GGA-PBEsol run on tetragonal TiAuAl2 (space group P4/mmm, tetragonal) finished: mean atomic volume = 15.6 Å^3/atom
MACE-MPA-0 (machine-learned potential) run on NaAg3Al2B2S8 (space group C2) finished: mean atomic volume = 19.3 Å^3/atom
r²SCAN run on triclinic Mg4ZnCd3S8 (space group P1, triclinic) finished: mean atomic volume = 23.2 Å^3/atom
r²SCAN run on monoclinic Co3CuAu4In4 (space group P2/m, monoclinic) finished: mean atomic volume = 19.0 Å^3/atom
GGA-PBEsol run on monoclinic YIn2GaAl3N7 (space group Cm, monoclinic) finished: mean atomic volume = 12.8 Å^3/atom
GGA-PBEsol run on tetragonal RhPdZnGa (space group P4mm, tetragonal) finished: mean atomic volume = 13.6 Å^3/atom
GGA-PBEsol run on Sc4Co3RuC8 (space group I-42m) finished: mean atomic volume = 10.2 Å^3/atom
HSE run on KRbU2O6 (space group Fm-3m) finished: mean atomic volume = 15.9 Å^3/atom